{"compound": "platinum silicide (PtSi)", "space_group": "Pnma", "system": "randomly placed Si vacancies, concentration 24% on the silicon sublattice, 12.0 per 100 sites overall", "method": "DFT-PBEsol", "remark": "the perfect host distorts too; a cell changed shape, which a film might not allow", "closest Si···Si contact [Å]": 2.59, "d_min(Si–Pt) [Å]": 2.30, "closest Pt···Pt contact [Å]": 2.59}
{"compound": "rhodium silicide (RhSi)", "space_group": "Pnma", "system": "randomly placed Rh atoms on Si sites, concentration 12% on the silicon sublattice, 6.0 per 100 sites overall", "method": "DFT-PBEsol", "remark": "many defects may have changed form on relaxing; a cell changed shape, which a film might not allow", "closest Si···Si contact [Å]": 2.58, "d_min(Si–Rh) [Å]": 2.25, "closest Rh···Rh contact [Å]": 2.43}
{"compound": "NiSi", "space_group": "Pnma", "system": "randomly placed Ni atoms on Si sites, 3.1 per 100 lattice sites, or 6% of the Si sites", "method": "DFT-PBEsol", "remark": "a cell changed shape, which a film might not allow", "closest Si···Si contact [Å]": 2.53, "d_min(Si–Ni) [Å]": 2.16, "closest Ni···Ni contact [Å]": 2.32}
{"compound": "Ni2Si", "space_group": "Pnma", "system": "randomly placed Ni vacancies, 12.0 per 100 lattice sites, or 18% of the Ni sites", "method": "DFT-PBEsol", "closest Si···Si contact [Å]": 2.51, "d_min(Si–Ni) [Å]": 2.18, "closest Ni···Ni contact [Å]": 2.39}
{"compound": "cobalt monosilicide (CoSi)", "space_group": "P213", "system": "randomly placed Co atoms on Si sites, starting from ferromagnetic order, with defects on 12% of silicon positions, or 6.2 out of 100 sites in the crystal", "method": "DFT-PBEsol", "closest Si···Si contact [Å]": 2.57, "d_min(Si–Co) [Å]": 2.20, "closest Co···Co contact [Å]": 2.30}
{"compound": "HfN", "space_group": "Fm-3m", "system": "randomly placed Si atoms on Hf sites, 5.8 per 100 lattice sites, or 12% of the Hf sites", "method": "DFT-PBEsol", "closest Si···Si contact [Å]": 2.26, "d_min(Si–Hf) [Å]": 2.72, "d_min(Si–N) [Å]": 1.75, "closest Hf···Hf contact [Å]": 3.00, "d_min(Hf–N) [Å]": 2.14, "closest N···N contact [Å]": 2.50}
{"compound": "trichromium silicide (Cr3Si)", "space_group": "Pm-3n", "system": "randomly placed Cr atoms on Si sites, concentration 25% on the silicon sublattice, 6.2 per 100 sites overall", "method": "DFT-PBEsol", "closest Si···Si contact [Å]": 3.85, "d_min(Si–Cr) [Å]": 2.48, "closest Cr···Cr contact [Å]": 2.21}
{"compound": "non-crystalline Hf2Si", "system": "melt-quench model", "method": "DFT-PBEsol", "remark": "not fully relaxed; a learned potential made the glass", "smallest distance between two silicon atoms [Å]": 2.27, "minimum Si–Hf nearest-neighbour separation [Å]": 2.50, "smallest distance between two hafnium atoms [Å]": 2.70}
{"compound": "titanium monosilicide (TiSi)", "space_group": "Pnma", "system": "randomly placed Ti atoms on Si sites, concentration 6% on the silicon sublattice, 3.1 per 100 sites overall", "method": "DFT-PBEsol", "closest Si···Si contact [Å]": 2.35, "d_min(Si–Ti) [Å]": 2.44, "closest Ti···Ti contact [Å]": 2.52}
{"compound": "Rh2Si", "space_group": "Pnma", "system": "randomly placed Si vacancies, 6.2 per 100 lattice sites, or 19% of the Si sites", "method": "DFT-PBEsol", "remark": "the perfect host distorts too", "closest Si···Si contact [Å]": 3.10, "d_min(Si–Rh) [Å]": 2.36, "closest Rh···Rh contact [Å]": 2.53}
{"compound": "amorphous Ta36Si24N40", "system": "melt-quenched", "method": "DFT-PBEsol", "remark": "a learned potential made the glass", "smallest distance between two silicon atoms [Å]": 2.22, "minimum Si–Ta nearest-neighbour separation [Å]": 2.41, "minimum Si–N nearest-neighbour separation [Å]": 1.68, "smallest distance between two tantalum atoms [Å]": 2.70, "minimum Ta–N nearest-neighbour separation [Å]": 1.89, "smallest distance between two nitrogen atoms [Å]": 2.40}
{"compound": "pentatitanium trisilicide (Ti5Si3)", "space_group": "P63/mcm", "system": "antisite disorder, degree of long-range order η = 0.76, 1 for perfect order, 0 for a random alloy", "method": "DFT-PBEsol", "closest Si···Si contact [Å]": 2.29, "d_min(Si–Ti) [Å]": 2.36, "closest Ti···Ti contact [Å]": 2.46}
{"compound": "Mo3Si", "space_group": "Pm-3n", "system": "randomly placed Mo vacancies, 3.1 per 100 lattice sites, or 4% of the Mo sites", "method": "DFT-PBEsol", "closest Si···Si contact [Å]": 4.03, "d_min(Si–Mo) [Å]": 2.57, "closest Mo···Mo contact [Å]": 2.38}
{"compound": "ditungsten nitride (W2N)", "space_group": "I41/amd", "system": "randomly placed Si atoms on W sites, concentration 5% on the tungsten sublattice, 3.1 per 100 sites overall", "method": "DFT-PBEsol", "remark": "many defects may have changed form on relaxing", "closest Si···Si contact [Å]": 2.34, "d_min(Si–N) [Å]": 1.75, "d_min(Si–W) [Å]": 2.43, "closest N···N contact [Å]": 2.43, "d_min(N–W) [Å]": 2.02, "closest W···W contact [Å]": 2.58}
{"compound": "ditantalum silicide (Ta2Si)", "space_group": "I4/mcm", "system": "randomly placed Ta atoms on Si sites, concentration 19% on the silicon sublattice, 6.2 per 100 sites overall", "method": "DFT-PBEsol", "remark": "many defects may have changed form on relaxing", "closest Si···Si contact [Å]": 2.47, "d_min(Si–Ta) [Å]": 2.50, "closest Ta···Ta contact [Å]": 2.51}
{"compound": "tantalum carbide (TaC)", "space_group": "Fm-3m", "system": "randomly placed Si atoms on Ta sites, concentration 12% on the tantalum sublattice, 5.8 per 100 sites overall", "method": "DFT-PBEsol", "closest Si···Si contact [Å]": 2.92, "d_min(Si–Ta) [Å]": 2.98, "d_min(Si–C) [Å]": 1.95, "closest Ta···Ta contact [Å]": 3.05, "d_min(Ta–C) [Å]": 2.14, "closest C···C contact [Å]": 2.80}
{"compound": "ScSi", "space_group": "Cmcm", "system": "randomly placed Si vacancies, 6.2 per 100 lattice sites, or 12% of the Si sites", "method": "DFT-PBEsol", "closest Si···Si contact [Å]": 2.38, "d_min(Si–Sc) [Å]": 2.67, "closest Sc···Sc contact [Å]": 3.22}
{"compound": "palladium silicide (Pd2Si)", "space_group": "P-62m", "system": "randomly placed Si atoms on Pd sites, concentration 5% on the palladium sublattice, 3.2 per 100 sites overall", "method": "DFT-PBEsol", "remark": "a cell changed shape, which a film might not allow", "closest Si···Si contact [Å]": 2.35, "d_min(Si–Pd) [Å]": 2.32, "closest Pd···Pd contact [Å]": 2.72}